Calculated properties

Ti5NbZn4 [P4/mmm, No. 123]; DFT-r2SCAN; enthalpy of formation: -0.17 eV per atom
Sr2PdCmO6 [P21/c, No. 14]; DFT-r2SCAN; enthalpy of formation: -2.33 eV per atom
CsNi2Se3 [P-3m1, No. 164]; r2SCAN+rVV10; enthalpy of formation: -0.66 eV per atom
DyRu2Si2 [I4/mmm, No. 139]; DFT-r2SCAN; enthalpy of formation: -0.98 eV per atom
LaMg2Pd2Sn2 [R-3m, No. 166]; DFT-r2SCAN; enthalpy of formation: -0.70 eV per atom
La6HgGe2S14 [P3, No. 143]; DFT-r2SCAN; enthalpy of formation: -1.81 eV per atom
KTi2SbO6 [C2/c, No. 15]; DFT-r2SCAN; enthalpy of formation: -2.62 eV per atom
C24H20N4 [I-42m, No. 121]; r2SCAN+rVV10; enthalpy of formation: 0.03 eV per atom
LaY12In3 [P4/mmm, No. 123]; DFT-r2SCAN; enthalpy of formation: -0.22 eV per atom
Cu3GaF8 [P21, No. 4]; r2SCAN+U; enthalpy of formation: -2.08 eV per atom
Zr3Ni7As4 [C2/m, No. 12]; DFT-r2SCAN; enthalpy of formation: -0.72 eV per atom
La8Ga2Sn [C2/m, No. 12]; DFT-r2SCAN; enthalpy of formation: -0.44 eV per atom
Rb2OsBr5Cl [I4mm, No. 107]; r2SCAN+rVV10; enthalpy of formation: -1.16 eV per atom
BaSrNi4Si2 [P-6m2, No. 187]; DFT-r2SCAN; enthalpy of formation: -0.46 eV per atom
Mg5Ga5Al2 [C2/m, No. 12]; DFT-r2SCAN; enthalpy of formation: -0.07 eV per atom
half-Heusler URhSb; DFT-r2SCAN; enthalpy of formation: -0.77 eV per atom